Relaxed structures from a DFT study of Mg on Si's site at the 90° Shockley partial in Si (Fd-3m)

They can include metastable forms and reference structures, such as a clean host or a free molecule. Learned potentials proposed many of the starting structures, and made any amorphous part.

The defect in the dipole's cell (MgSi575), relaxed in r2SCAN:
576
Lattice="18.8433 -18.9121 -0.0004 21.0148 18.9121 -0.0003 0 0 15.3992" pbc="T T T"
Si 16.443 -12.997 0.03
Si 23.078 -12.997 0.043
Si 18.66 -12.209 0.031
Si 25.251 -12.166 0.039
Si 11.928 -9.844 0.024
Si 7.473 -6.647 0.045
Si 9.705 -5.782 0.042
Si 35.319 2.742 0.043
Si 30.721 3.421 0.025
Si 30.704 5.821 0.049
Si 32.943 6.671 0.031
Si 26.255 9.062 0.004
Si 21.786 9.847 -0.001
Si 28.493 9.868 0.028
Si 15.152 12.191 0
Si 21.751 12.208 0.03
Si 17.339 12.988 0.03
Si 23.967 12.996 0.043
Si 21.001 -16.154 0.088
Si 16.523 -15.361 0.06
Si 9.695 -3.367 0.064
Si 31.746 -2.849 0.119
Si 5.062 -2.747 0.1
Si 37.889 -0.393 0.132
Si 35.599 0.369 0.101
Si 8.647 2.894 0.128
Si 4.335 3.564 0.095
Si 17.241 15.331 0.067
Si 23.865 15.356 0.079
Si 19.408 16.165 0.07
Si 2.478 0.402 0.172
Si 4.735 -0.392 0.251
Si 9.093 0.617 0.53
Si 31.073 -0.639 0.601
Si 11.363 0.627 1.425
Si 28.936 -0.685 1.59
Si 15.751 -0.397 1.707
Si 26.386 -3.634 1.84
Si 13.15 -3.47 1.826
Si 19.9 -3.543 1.843
Si 28.586 -2.968 1.827
Si 15.451 -2.741 1.828
Si 22.136 -2.739 1.843
Si 22.412 -0.389 1.799
Si 18.015 0.393 1.783
Si 24.669 0.407 1.769
Si 18.289 2.742 1.829
Si 11.777 2.908 1.787
Si 13.993 3.591 1.81
Si 21.936 -9.856 1.921
Si 15.292 -9.836 1.922
Si 28.518 -9.804 1.874
Si 17.524 -9.055 1.915
Si 24.13 -9.057 1.916
Si 30.737 -6.798 1.874
Si 17.558 -6.692 1.879
Si 24.144 -6.718 1.883
Si 26.344 -5.961 1.864
Si 32.914 -5.982 1.945
Si 19.791 -5.902 1.877
Si 13.085 -5.85 1.878
Si 24.974 2.753 1.853
Si 20.526 3.545 1.851
Si 27.272 3.49 1.856
Si 14.054 5.928 1.85
Si 20.634 5.905 1.879
Si 27.34 5.871 1.898
Si 16.256 6.708 1.865
Si 22.867 6.697 1.893
Si 9.685 6.793 1.865
Si 16.275 9.056 1.895
Si 22.899 9.061 1.922
Si 11.903 9.8 1.874
Si 18.477 9.846 1.915
Si 25.131 9.844 1.935
Si 18.437 12.197 1.948
Si 17.677 -16.145 1.99
Si 19.878 -15.355 2
Si 13.088 -13.013 1.957
Si 19.777 -13 1.961
Si 15.314 -12.207 1.951
Si 21.975 -12.208 1.961
Si 10.814 -9.017 1.951
Si 10.827 -6.614 1.956
Si 6.316 -5.881 1.975
Si 32.859 -3.652 1.999
Si 6.242 -3.51 2.011
Si 34.983 -2.755 1.99
Si 8.465 -2.647 2.024
Si 38.988 0.405 2.047
Si 31.946 2.686 1.985
Si 5.436 2.768 2.03
Si 34.175 3.525 1.977
Si 7.566 3.657 2.039
Si 7.506 5.988 1.97
Si 29.591 6.659 1.957
Si 29.604 9.055 1.959
Si 25.106 12.217 1.964
Si 20.633 13.002 1.956
Si 20.523 15.359 1.99
Si 22.723 16.152 2.007
Si 1.391 -0.401 2.079
Si 34.581 -0.409 2.094
Si 5.807 0.422 2.197
Si 32.293 0.341 2.299
Si 8.086 -0.31 2.387
Si 12.377 -0.304 3.422
Si 28.028 0.314 3.56
Si 14.671 0.403 3.602
Si 12.025 -2.644 3.742
Si 19.103 -0.401 3.717
Si 25.749 -0.406 3.674
Si 21.369 0.402 3.741
Si 14.999 2.746 3.727
Si 10.773 3.756 3.737
Si 18.636 -9.842 3.846
Si 25.222 -9.831 3.845
Si 20.85 -9.052 3.842
Si 27.42 -9.058 3.803
Si 14.17 -9.043 3.843
Si 14.198 -6.663 3.807
Si 20.881 -6.693 3.808
Si 27.422 -6.739 3.791
Si 29.643 -6.064 3.791
Si 16.454 -5.9 3.799
Si 23.095 -5.893 3.804
Si 29.645 -3.761 3.762
Si 16.555 -3.538 3.759
Si 23.196 -3.535 3.775
Si 18.818 -2.751 3.766
Si 25.416 -2.752 3.76
Si 28.406 2.663 3.77
Si 21.619 2.755 3.774
Si 17.221 3.539 3.752
Si 23.88 3.54 3.787
Si 17.324 5.896 3.785
Si 23.976 5.906 3.817
Si 10.778 6.06 3.778
Si 12.998 6.735 3.779
Si 19.54 6.694 3.804
Si 26.231 6.668 3.832
Si 13 9.055 3.801
Si 19.572 9.052 3.835
Si 15.196 9.833 3.831
Si 21.785 9.85 3.846
Si 20.999 -16.152 3.933
Si 16.553 -15.347 3.914
Si 16.453 -12.986 3.882
Si 23.079 -12.995 3.892
Si 18.669 -12.202 3.881
Si 25.253 -12.164 3.889
Si 11.93 -9.842 3.872
Si 7.471 -6.643 3.898
Si 9.705 -5.782 3.892
Si 9.695 -3.367 3.914
Si 31.775 -2.883 3.929
Si 5.063 -2.744 3.945
Si 35.355 2.767 3.913
Si 30.735 3.401 3.89
Si 4.335 3.565 3.943
Si 30.716 5.815 3.883
Si 32.952 6.672 3.882
Si 26.258 9.054 3.859
Si 28.491 9.874 3.881
Si 15.165 12.167 3.867
Si 21.751 12.211 3.876
Si 17.339 12.999 3.875
Si 23.966 12.999 3.889
Si 17.234 15.353 3.911
Si 23.867 15.359 3.925
Si 19.414 16.163 3.923
Si 37.937 -0.393 3.985
Si 2.475 0.404 4.008
Si 35.673 0.407 3.999
Si 8.646 2.896 3.977
Si 4.733 -0.389 4.091
Si 31.354 -0.601 4.315
Si 9.091 0.618 4.379
Si 11.359 0.627 5.275
Si 29.136 -0.622 5.378
Si 15.75 -0.396 5.551
Si 18.014 0.396 5.624
Si 11.775 2.908 5.636
Si 28.518 -9.803 5.725
Si 30.733 -6.793 5.728
Si 17.561 -6.688 5.73
Si 24.165 -6.696 5.732
Si 19.794 -5.9 5.728
Si 26.372 -5.928 5.713
Si 13.086 -5.849 5.727
Si 26.438 -3.589 5.686
Si 13.15 -3.47 5.675
Si 19.903 -3.541 5.697
Si 28.655 -2.902 5.668
Si 15.452 -2.74 5.676
Si 22.141 -2.738 5.699
Si 22.463 -0.394 5.669
Si 24.752 0.39 5.651
Si 18.288 2.745 5.676
Si 24.995 2.743 5.71
Si 20.526 3.546 5.696
Si 27.298 3.46 5.72
Si 13.99 3.592 5.658
Si 14.054 5.929 5.697
Si 20.632 5.904 5.725
Si 16.26 6.697 5.715
Si 22.864 6.699 5.738
Si 9.684 6.794 5.716
Si 16.284 9.039 5.747
Si 11.902 9.803 5.726
Si 17.694 -16.137 5.847
Si 13.098 -12.999 5.812
Si 19.785 -12.991 5.812
Si 15.325 -12.2 5.804
Si 21.983 -12.199 5.811
Si 15.296 -9.83 5.773
Si 21.946 -9.845 5.771
Si 17.528 -9.051 5.766
Si 10.816 -9.017 5.8
Si 24.143 -9.04 5.765
Si 10.827 -6.613 5.805
Si 32.913 -5.985 5.799
Si 6.312 -5.873 5.823
Si 32.852 -3.652 5.84
Si 31.975 2.696 5.843
Si 34.198 3.544 5.835
Si 27.352 5.853 5.756
Si 7.505 5.988 5.821
Si 29.602 6.646 5.801
Si 29.609 9.05 5.802
Si 22.897 9.063 5.768
Si 18.478 9.849 5.761
Si 25.128 9.849 5.781
Si 18.442 12.204 5.793
Si 25.104 12.221 5.81
Si 20.639 13.001 5.805
Si 20.533 15.357 5.84
Si 19.892 -15.347 5.853
Si 6.24 -3.504 5.859
Si 34.99 -2.763 5.851
Si 8.464 -2.645 5.873
Si 1.416 -0.398 5.926
Si 39.026 0.415 5.899
Si 5.434 2.768 5.879
Si 7.564 3.657 5.889
Si 22.731 16.153 5.855
Si 34.672 -0.412 5.972
Si 5.802 0.422 6.044
Si 32.408 0.364 6.124
Si 8.082 -0.309 6.235
Si 12.376 -0.303 7.27
Si 14.67 0.405 7.448
Si 28.276 0.288 7.47
Si 27.427 -6.725 7.644
Si 29.648 -6.04 7.645
Si 16.455 -5.898 7.649
Si 29.645 -3.728 7.626
Si 16.555 -3.536 7.608
Si 23.213 -3.53 7.624
Si 18.817 -2.749 7.615
Si 25.441 -2.746 7.612
Si 12.025 -2.643 7.59
Si 19.094 -0.399 7.555
Si 25.887 -0.418 7.561
Si 21.355 0.406 7.574
Si 14.999 2.747 7.575
Si 28.458 2.663 7.65
Si 21.617 2.758 7.617
Si 17.221 3.539 7.603
Si 23.878 3.546 7.627
Si 10.771 3.754 7.587
Si 17.324 5.896 7.64
Si 10.778 6.058 7.628
Si 12.998 6.732 7.627
Si 13.003 9.051 7.648
Si 16.46 -12.979 7.735
Si 23.082 -12.991 7.743
Si 18.675 -12.197 7.733
Si 25.256 -12.159 7.739
Si 11.935 -9.833 7.724
Si 18.64 -9.837 7.696
Si 25.227 -9.824 7.695
Si 14.174 -9.038 7.694
Si 20.855 -9.047 7.691
Si 27.425 -9.047 7.653
Si 14.2 -6.659 7.657
Si 20.888 -6.688 7.657
Si 7.47 -6.638 7.74
Si 23.104 -5.888 7.654
Si 9.704 -5.779 7.74
Si 30.763 3.426 7.746
Si 30.73 5.835 7.733
Si 23.973 5.911 7.659
Si 19.54 6.694 7.651
Si 26.226 6.678 7.672
Si 32.964 6.684 7.737
Si 19.573 9.05 7.681
Si 26.255 9.062 7.701
Si 15.202 9.821 7.675
Si 21.786 9.849 7.696
Si 28.488 9.881 7.719
Si 15.177 12.151 7.708
Si 21.753 12.21 7.728
Si 17.347 12.993 7.723
Si 23.968 12.999 7.739
Si 21.004 -16.149 7.788
Si 16.564 -15.339 7.769
Si 9.694 -3.365 7.762
Si 31.792 -2.883 7.788
Si 5.064 -2.744 7.797
Si 37.986 -0.388 7.833
Si 35.368 2.775 7.773
Si 8.645 2.895 7.827
Si 4.338 3.568 7.795
Si 17.25 15.346 7.764
Si 23.869 15.359 7.775
Si 19.426 16.161 7.771
Si 4.738 -0.389 7.944
Si 2.484 0.406 7.864
Si 35.748 0.422 7.861
Si 31.499 -0.576 8.089
Si 9.088 0.617 8.229
Si 11.359 0.627 9.124
Si 15.747 -0.395 9.398
Si 13.149 -3.468 9.524
Si 19.907 -3.539 9.542
Si 15.45 -2.739 9.525
Si 22.146 -2.736 9.544
Si 22.446 -0.389 9.487
Si 18.009 0.396 9.467
Si 24.722 0.402 9.457
Si 18.289 2.744 9.525
Si 24.988 2.752 9.545
Si 11.775 2.907 9.486
Si 20.526 3.548 9.542
Si 13.991 3.591 9.508
Si 14.054 5.929 9.548
Si 15.3 -9.826 9.624
Si 21.945 -9.846 9.622
Si 28.519 -9.803 9.574
Si 10.815 -9.011 9.649
Si 17.531 -9.048 9.617
Si 24.141 -9.044 9.617
Si 30.738 -6.796 9.573
Si 17.563 -6.686 9.579
Si 24.161 -6.701 9.585
Si 32.927 -6.012 9.635
Si 19.797 -5.897 9.577
Si 26.365 -5.935 9.57
Si 13.085 -5.847 9.577
Si 26.419 -3.598 9.552
Si 28.637 -2.948 9.567
Si 29.185 -0.675 9.555
Si 27.285 3.488 9.557
Si 20.633 5.907 9.574
Si 27.344 5.873 9.591
Si 16.257 6.704 9.57
Si 22.865 6.699 9.586
Si 29.588 6.678 9.633
Si 9.685 6.794 9.565
Si 16.279 9.049 9.606
Si 22.898 9.063 9.618
Si 29.603 9.07 9.641
Si 11.903 9.8 9.57
Si 18.48 9.841 9.609
Si 25.13 9.849 9.63
Si 18.445 12.19 9.64
Si 17.693 -16.139 9.705
Si 19.89 -15.348 9.706
Si 13.105 -12.992 9.669
Si 19.785 -12.992 9.665
Si 15.329 -12.194 9.657
Si 21.982 -12.2 9.662
Si 10.827 -6.609 9.654
Si 6.315 -5.879 9.675
Si 32.883 -3.69 9.669
Si 6.241 -3.508 9.711
Si 35.002 -2.768 9.695
Si 8.463 -2.646 9.724
Si 31.979 2.733 9.701
Si 5.435 2.768 9.731
Si 34.208 3.552 9.698
Si 7.565 3.657 9.74
Si 7.506 5.988 9.671
Si 25.105 12.22 9.661
Si 20.639 12.999 9.656
Si 20.537 15.355 9.693
Si 22.733 16.152 9.706
Si 1.424 -0.398 9.782
Si 34.74 -0.404 9.808
Si 39.04 0.415 9.764
Si 5.801 0.422 9.899
Si 32.524 0.42 9.906
Si 8.082 -0.31 10.088
Si 12.376 -0.304 11.12
Si 30.968 -0.714 11.254
Si 14.671 0.404 11.298
Si 12.024 -2.644 11.441
Si 19.089 -0.399 11.397
Si 25.695 -0.391 11.421
Si 27.96 0.329 11.373
Si 21.347 0.406 11.409
Si 14.999 2.747 11.425
Si 10.773 3.755 11.437
Si 18.637 -9.841 11.547
Si 25.219 -9.836 11.546
Si 20.852 -9.05 11.542
Si 27.414 -9.066 11.504
Si 14.169 -9.039 11.543
Si 27.412 -6.75 11.495
Si 14.198 -6.66 11.506
Si 20.883 -6.692 11.508
Si 29.636 -6.111 11.505
Si 16.453 -5.898 11.498
Si 23.097 -5.891 11.505
Si 29.65 -3.82 11.486
Si 16.553 -3.537 11.455
Si 23.199 -3.536 11.478
Si 31.761 -2.905 11.548
Si 18.815 -2.75 11.46
Si 25.417 -2.741 11.473
Si 28.39 2.68 11.486
Si 21.615 2.758 11.464
Si 17.222 3.538 11.452
Si 23.876 3.547 11.473
Si 17.325 5.895 11.489
Si 23.974 5.911 11.507
Si 10.779 6.059 11.477
Si 12.999 6.734 11.477
Si 19.54 6.695 11.502
Si 26.228 6.678 11.522
Si 13.002 9.053 11.497
Si 19.572 9.053 11.535
Si 15.193 9.842 11.536
Si 21.786 9.849 11.546
Si 21.001 -16.154 11.64
Si 16.545 -15.349 11.623
Si 16.455 -12.987 11.588
Si 23.078 -12.997 11.594
Si 18.669 -12.202 11.584
Si 25.251 -12.168 11.59
Si 11.929 -9.837 11.572
Si 7.471 -6.645 11.595
Si 9.704 -5.781 11.592
Si 9.694 -3.366 11.614
Si 5.063 -2.745 11.649
Si 35.351 2.751 11.643
Si 30.709 3.464 11.581
Si 4.335 3.564 11.646
Si 30.699 5.851 11.551
Si 32.947 6.68 11.584
Si 26.256 9.06 11.552
Si 28.492 9.871 11.577
Si 15.161 12.179 11.58
Si 21.752 12.209 11.579
Si 17.348 12.977 11.566
Si 23.967 12.999 11.591
Si 17.257 15.318 11.603
Si 23.868 15.359 11.629
Si 19.423 16.159 11.621
Si 37.975 -0.391 11.685
Si 2.477 0.402 11.725
Si 8.647 2.895 11.677
Si 4.735 -0.391 11.8
Si 35.733 0.39 11.756
Si 9.09 0.617 12.08
Si 11.361 0.627 12.975
Si 29.144 -0.586 13.182
Si 15.75 -0.396 13.248
Si 18.013 0.394 13.317
Si 24.617 0.415 13.336
Si 11.776 2.908 13.336
Si 28.518 -9.807 13.425
Si 30.738 -6.814 13.435
Si 17.557 -6.69 13.428
Si 24.168 -6.692 13.433
Si 19.788 -5.902 13.426
Si 26.375 -5.918 13.416
Si 13.085 -5.849 13.427
Si 26.453 -3.573 13.395
Si 13.149 -3.47 13.374
Si 19.894 -3.544 13.392
Si 28.682 -2.89 13.38
Si 15.451 -2.74 13.374
Si 22.126 -2.74 13.395
Si 22.379 -0.389 13.352
Si 18.289 2.744 13.375
Si 24.965 2.756 13.404
Si 20.526 3.547 13.392
Si 27.266 3.488 13.42
Si 13.992 3.591 13.358
Si 14.054 5.929 13.397
Si 20.633 5.906 13.424
Si 27.339 5.87 13.448
Si 16.259 6.702 13.418
Si 22.866 6.698 13.437
Si 9.684 6.79 13.415
Si 11.906 9.787 13.428
Si 13.091 -13.011 13.51
Si 19.783 -12.995 13.514
Si 15.312 -12.199 13.502
Si 21.981 -12.2 13.512
Si 15.294 -9.831 13.472
Si 21.946 -9.845 13.472
Si 17.524 -9.051 13.465
Si 10.813 -9.017 13.501
Si 24.143 -9.038 13.466
Si 10.826 -6.614 13.505
Si 6.315 -5.88 13.526
Si 32.884 -5.922 13.487
Si 32.842 -3.561 13.546
Si 35.027 -2.796 13.529
Si 31.881 2.743 13.494
Si 34.124 3.533 13.526
Si 7.505 5.985 13.521
Si 29.596 6.644 13.5
Si 16.279 9.047 13.452
Si 29.606 9.045 13.502
Si 22.898 9.062 13.468
Si 18.478 9.847 13.464
Si 25.129 9.848 13.481
Si 18.44 12.2 13.498
Si 25.104 12.219 13.512
Si 20.637 13 13.508
Si 20.529 15.356 13.545
Si 17.687 -16.145 13.552
Si 19.884 -15.351 13.556
Si 6.241 -3.509 13.562
Si 8.464 -2.646 13.575
Si 34.556 -0.507 13.576
Si 1.405 -0.402 13.643
Si 39.011 0.405 13.625
Si 5.435 2.766 13.581
Si 7.565 3.655 13.59
Si 22.727 16.15 13.559
Mg 32.009 0.198 13.693
Si 5.803 0.42 13.75
Si 8.083 -0.31 13.938
Si 12.381 -0.304 14.971
Si 27.997 0.311 15.114
Si 25.711 -0.399 15.216
Si 14.678 0.404 15.151
Si 27.416 -6.744 15.342
Si 29.635 -6.075 15.342
Si 16.451 -5.901 15.349
Si 29.645 -3.774 15.327
Si 16.55 -3.539 15.308
Si 23.194 -3.54 15.318
Si 18.811 -2.752 15.314
Si 25.413 -2.748 15.307
Si 12.027 -2.644 15.291
Si 19.075 -0.401 15.26
Si 21.323 0.409 15.282
Si 15.001 2.747 15.276
Si 28.4 2.661 15.334
Si 21.607 2.759 15.32
Si 17.224 3.537 15.304
Si 23.867 3.552 15.332
Si 10.773 3.755 15.287
Si 17.325 5.895 15.34
Si 10.779 6.059 15.328
Si 13 6.73 15.329
Si 18.631 -9.847 15.394
Si 25.22 -9.834 15.394
Si 20.846 -9.055 15.391
Si 27.416 -9.062 15.351
Si 14.167 -9.044 15.393
Si 14.197 -6.664 15.357
Si 20.877 -6.697 15.355
Si 23.091 -5.896 15.352
Si 23.971 5.914 15.362
Si 19.542 6.693 15.354
Si 26.225 6.681 15.375
Si 13.003 9.047 15.352
Si 19.572 9.052 15.386
Si 15.189 9.85 15.372
